formula, symmetry, theory, Pugh's ductility index (B/G), speed of sound (longitudinal) [km s⁻¹], transverse sound velocity [km s⁻¹], Debye sound velocity v_D [km s⁻¹], Debye temperature [K], minimum lattice thermal conductivity [W/(m K)]
VS2, P63mc, r2SCAN+rVV10, 1.62, 4.94, 2.87, 3.19, 365, 0.88